Simulation summary

Q: What does WC give for the (001) facet of galena (PbS) (space group Fm-3m) (17.7-Å-thick slab)?
A: The ionization energy is 4.35 eV.
In experiments on PbS (Fm-3m), the ionisation energy is 5 eV (photoemission threshold).

Q: What does RPBE+D3(BJ) give for a (11-20)-oriented trigonal HgZnTe$_2$ surface (space group P3m1) (6.7-Å-thick slab)?
A: The ionization energy is 5.20 eV.

Q: What does vdW-DF-cx give for a (10-10)-oriented 4H-SiC surface (space group P6$_3$mc) (slab thickness 10.7 Å, H-passivated)?
A: The ionization energy is 5.10 eV.

Q: What does HSE06@PBE give for a (100)-oriented tetragonal LaSi$_2$NbO$_8$ surface (space group I-4m2) (6.9-Å-thick slab)?
A: The ionization energy is 8.32 eV.

Q: What does PBEsol give for the (010) surface of SnGeTe2 (space group Cm) (6.4 Å film)?
A: The ionization energy is 4.52 eV.

Task: estimate the PBE0@PBE result for the (100) surface of Zn3S2Se (space group Imm2) (3.9 Å film).
Answer: ionization energy 7.17 eV

Task: estimate the rev-vdW-DF2 result for a two-dimensional structure of rhombohedral GeSb$_2$Se$_2$Te$_2$ (space group R3m) (thickness 1 layer) (remark: doubtful).
Answer: ionization energy 5.95 eV

Q: What does PBE+D3 give for a (110)-oriented orthorhombic SiCO$_4$ surface (space group C222$_1$) (4.5-Å-thick slab)?
A: The ionization energy is 8.56 eV.

Q: What does LDA give for a (110)-oriented zinc blende SiGe surface (slab thickness 5.9 Å, H-passivated)?
A: The ionization energy is 4.79 eV.

Task: estimate the vdW-DF-C09 result for the (100) surface of FeAlF5 (space group Immm) (7.2 Å film).
Answer: ionization energy 4.74 eV

Task: estimate the r2SCAN result for a sheet of TaVO5 (space group P21/m) (2 layers).
Answer: ionization energy 8.94 eV

Task: estimate the PBE result for a (11-20)-oriented wurtzite GaP surface (space group P6$_3$mc) (7.7-Å-thick slab).
Answer: ionization energy 5.50 eV
When GaP (F-43m) is measured, the ionisation energy is 6 eV (approximate).

Task: estimate the PBE0@PBE result for a sheet of HfSSe (space group P-3m1) (1 layer).
Answer: ionization energy 6.52 eV

Q: What does revPBE give for a (11-20)-oriented trigonal InGaAlAs$_3$ surface (space group P3m1) (8.2-Å-thick slab)?
A: The ionization energy is 4.91 eV.

Q: What does PBE give for a (001) film of CsI (about 8 Å thick)?
A: The ionization energy is 5.45 eV.

Q: What does r2SCAN give for a (101)-oriented tetragonal Mg$_4$SiGe surface (space group P4/mmm) (7.2-Å-thick slab)?
A: The ionization energy is 3.45 eV.

Q: What does PBE+D3(BJ) give for a two-dimensional structure of monoclinic BiSbSeTe$_2$ (space group C2/m) (thickness 1 layer)?
A: The ionization energy is 5.11 eV.

Task: estimate the r2SCAN+rVV10 result for a two-dimensional structure of trigonal ScGe$_2$SbS$_5$ (space group P3m1) (thickness 1 layer) (remark: doubtful).
Answer: ionization energy 6.52 eV

Task: estimate the HSE06 result for neutral V$_\text{Te}$ (6-fold site) in a sheet of SnSb$_2$Te$_4$ (28-site supercell) (remark: doubtful).
Answer: ionization energy 4.46 eV

Q: What does revPBE give for a two-dimensional structure of Sn$_3$TeSe$_5$ (remark: doubtful)?
A: The ionization energy is 5.84 eV.

Task: estimate the MS2 result for a (100)-oriented monoclinic LiAg$_3$Cl$_4$ surface (space group C2/m) (19.1-Å-thick slab).
Answer: ionization energy 6.11 eV

Task: estimate the r2SCAN result for a (11-20)-oriented trigonal Ga$_2$AlP$_2$As surface (space group P3m1) (3.9-Å-thick slab).
Answer: ionization energy 5.87 eV

Task: estimate the revPBE result for the (100) facet of SnZnBeGeP4 (space group I-4) (8.1 Å thick).
Answer: ionization energy 4.74 eV

Q: What does HSE06@PBE give for a two-dimensional structure of trigonal InGaSeTe (space group P3m1) (2L) (remark: doubtful)?
A: The ionization energy is 5.61 eV.